DFT results

formula; symmetry; theory; result
Y4IrPd3; Pmm2; DFT (r2SCAN); "shortest Y–Ir bond length 2.80 Å; shortest Pd–Pd distance 2.84 Å; shortest Y–Pd bond length 2.88 Å"
Dy₃NiGaS₇; P6₃; DFT (r2SCAN); "shortest Ga–S bond length 2.24 Å; shortest Ni–S bond length 2.42 Å; shortest Dy–S bond length 2.74 Å"
Y₆AlSe₃; P2₁/m; r2SCAN+rVV10; "shortest Y–Se bond length 2.78 Å; shortest Y–Al bond length 3.07 Å"
AcRh₂Sn; R-3m; DFT (r2SCAN); "shortest Rh–Sn bond length 2.68 Å; shortest Ac–Rh bond length 3.12 Å"
Cs₂InCmI₆; Fm-3m; r2SCAN+rVV10; "closest curium–iodine separation 3.05 Å; shortest In–I bond length 3.25 Å; shortest Cs–I bond length 4.46 Å"
Sr₃NiInO₆; P2₁/c; r2SCAN+U; "shortest Ni–O bond length 1.91 Å; shortest In–O bond length 2.15 Å; shortest Sr–O bond length 2.45 Å"
Ca2Rh5ZnP2; P4/mbm; DFT (r2SCAN); "shortest Rh–P bond length 2.33 Å; shortest Ca–P bond length 2.74 Å; shortest Rh–Zn bond length 2.74 Å"
RbYTe2O8; C2/c; DFT (r2SCAN); "shortest Te–O bond length 1.84 Å; shortest Y–O bond length 2.19 Å; shortest Rb–O bond length 2.83 Å"
CsTlSiSe2S; C2/m; r2SCAN+rVV10; "shortest Si–S bond length 2.19 Å; shortest Si–Se bond length 2.23 Å; shortest Tl–Se bond length 3.00 Å; shortest Cs–Se bond length 3.58 Å"
Cs₂SBr₄; I4/mmm; r2SCAN+rVV10; "shortest S–Br bond length 2.53 Å; shortest Cs–Br bond length 3.64 Å"
Sr₂ZnGeSi₂; P6₃/mmc; DFT (r2SCAN); "shortest Zn–Ge bond length 2.41 Å; shortest Si–Si distance 2.49 Å; shortest Sr–Si bond length 3.20 Å"
Ta2W3Mo2; R-3m; DFT (r2SCAN); "shortest W–Mo bond length 2.73 Å; shortest Ta–Mo bond length 2.74 Å"
AlVO₄; P2/c; DFT (r2SCAN); "shortest V–O bond length 1.76 Å; shortest Al–O bond length 1.86 Å"
ordered Sc₃In₀.₇₅Ga₀.₂₅; P4/mmm; DFT (r2SCAN); "shortest Sc–Ga bond length 3.11 Å; shortest Sc–Sc distance 3.11 Å; shortest Sc–In bond length 3.18 Å"
Zr₃FeGa₃Ge₂; P-62m; DFT (r2SCAN); "shortest Fe–Ga bond length 2.52 Å; shortest Zr–Fe bond length 2.61 Å; shortest Ga–Ge bond length 2.62 Å"
K₅AlGe₈; R-3m; DFT (r2SCAN); "shortest Ge–Ge distance 2.50 Å; shortest Al–Ge bond length 2.64 Å; shortest K–Ge bond length 3.28 Å; shortest K–K distance 3.33 Å"